First-principles data

[r2SCAN ΔSCF on r2SCAN+rVV10 geometries] fluorinated monoclinic HfO2(001), with 7.6 bridging F per nm², surface Hf atom (bonded to 4 O and 2 F, and to Cl of the adsorbate; 1.1 Å below the adsorbate-free surface's top heavy atom) beside intact adsorbed TiCl4, coverage 0.95 per nm² (remark: its lab check passed, but had no case like this; one of several forms of this termination; the surface is metastable, as it has a lower form; less sure for a transition metal in a compound): Hf 4f7/2 binding energy shift relative to the substrate peak = 0.50 eV, Hf 4f7/2 core-level shift excluding final-state screening, relative to the same line of the substrate = 0.36 eV, Hf 4f7/2 XPS shift due to final-state effects, measured from the substrate's own peak = 0.14 eV